Calculated properties

DFT-LDA gives a sheet of Mn2GeI6 in P-31m (2 layers) (remark: not the ground state) a net magnetization of 1.11 μ_B/atom.